Relaxed structures from a DFT study of the reaction TaCl5* → TaCl4* + Cl* on Al-terminated Al3Ta(110) precovered with 5.0 C2H5 per nm²

They can include metastable forms and reference structures, such as a clean host or a free molecule. Learned potentials proposed many of the starting structures, and made any amorphous part.

A slab (Al66C14H35Ta18), relaxed in rev-vdW-DF2 with the first 48 atoms held:
133
Lattice="10.8783 0 0 -2.7196 12.8247 0 0 0 30" pbc="T T F"
Al 1.36 2.138 6
Al 4.079 2.138 6
Al 6.799 2.138 6
Al 9.518 2.138 6
Al -1.36 6.412 6
Al 1.36 6.412 6
Al 4.079 6.412 6
Al 6.799 6.412 6
Al -1.36 10.687 6
Al 1.36 10.687 6
Al 4.079 10.687 6
Al 6.799 10.687 6
Al 0 0 7.36
Ta 2.72 0 7.36
Al 5.439 0 7.36
Ta 8.159 0 7.36
Ta 0 4.275 7.36
Al 2.72 4.275 7.36
Ta 5.439 4.275 7.36
Al 8.159 4.275 7.36
Al 0 8.55 7.36
Ta 2.72 8.55 7.36
Al 5.439 8.55 7.36
Ta 8.159 8.55 7.36
Al 1.36 2.138 8.72
Al 4.079 2.138 8.72
Al 6.799 2.138 8.72
Al 9.518 2.138 8.72
Al -1.36 6.412 8.72
Al 1.36 6.412 8.72
Al 4.079 6.412 8.72
Al 6.799 6.412 8.72
Al -1.36 10.687 8.72
Al 1.36 10.687 8.72
Al 4.079 10.687 8.72
Al 6.799 10.687 8.72
Ta 0 0 10.079
Al 2.72 0 10.079
Ta 5.439 0 10.079
Al 8.159 0 10.079
Al 0 4.275 10.079
Ta 2.72 4.275 10.079
Al 5.439 4.275 10.079
Ta 8.159 4.275 10.079
Ta 0 8.55 10.079
Al 2.72 8.55 10.079
Ta 5.439 8.55 10.079
Al 8.159 8.55 10.079
Al 1.364 2.131 11.373
Al 6.791 2.143 11.357
Al -1.347 6.417 11.39
Al 1.356 6.422 11.395
Al 1.354 10.697 11.371
Al 4.069 10.686 11.369
Al 4.08 2.149 11.5
Al 9.51 2.124 11.487
Al 4.084 6.417 11.484
Al 6.825 6.407 11.48
Al -1.373 10.688 11.469
Al 6.781 10.664 11.482
Ta 0.031 4.237 12.717
Ta 8.188 8.533 12.732
Ta 2.695 8.579 12.733
Ta -0.01 12.818 12.733
Ta 5.388 12.814 12.736
Ta 5.47 4.284 12.764
Al 5.406 0.058 12.948
Al -0.009 8.634 12.925
Al 8.206 4.297 13.01
Al 5.454 8.485 13.005
Al 8.123 12.741 13.05
Al 2.758 4.291 13.106
Al 6.805 2.159 13.937
Al 1.386 2.115 13.964
Al 1.338 6.445 14.046
Al -1.265 6.459 14.047
Al 1.367 10.729 13.981
Al 4.044 10.702 13.968
Al 4.099 2.104 14.34
Al 9.527 2.09 14.323
Al 4.07 6.418 14.342
Al 6.872 6.406 14.311
Al -1.362 10.643 14.307
Al 6.742 10.637 14.33
C 0.106 6.399 15.838
H -0.748 5.72 16.064
H 0.93 5.694 16.1
H 2.995 7.784 16.198
H 2.202 0.113 16.291
H 4.444 0.545 16.34
C 4.575 1.641 16.268
C 9.437 1.871 16.334
C 7.231 6.243 16.312
C 3.865 7.108 16.258
C 6.4 10.457 16.33
C -1.036 10.819 16.312
H 5.653 1.825 16.445
H 8.085 4.234 16.376
H 4.726 7.783 16.412
H 9.566 0.78 16.46
H 0.913 8.301 16.546
H 4.21 10.277 16.476
H -0.015 10.451 16.524
H 6.339 4.271 16.621
H 8.161 6.781 16.566
H 6.604 9.4 16.581
H 4.818 11.946 16.635
H 8.402 2.071 16.664
H -0.844 8.168 16.666
H -2.202 12.627 16.716
C 7.273 4.812 16.845
H 6.434 6.821 16.809
C 0.092 7.604 16.772
H -1.718 10.135 16.844
H 7.19 11.045 16.825
C -1.177 12.245 16.838
H 0.592 2.492 16.858
C 5.04 10.893 16.878
H 2.681 2.181 17.228
C -0.446 2.639 17.201
H -0.635 3.724 17.174
C 3.761 2.361 17.345
H 3.914 3.447 17.303
H 2.855 5.474 17.318
C 3.713 6.155 17.442
H 4.604 5.524 17.577
H 0.187 7.303 17.828
H 7.432 4.77 17.938
H -0.923 12.324 17.909
H 4.977 10.79 17.976
H -0.482 2.328 18.26
H 4.036 2.029 18.362
H 3.556 6.702 18.388
